compound	symmetry	case	theory	remark	thin-film resistivity at 295 K (5 nm thick) [μΩ cm]	thin-film resistivity at 295 K (10 nm thick) [μΩ cm]	thin-film resistivity at 295 K (20 nm thick) [μΩ cm]
NiAs-type IrSn	P63/mmc	(10-10) top surface, current in that plane and perpendicular to [-12-10], single crystal with fully diffuse surfaces	r2SCAN + a Boltzmann size-effect model	not checked against measurements; its bulk resistivity comes from a calculation that missed its lab check	34.3	25.7	20.7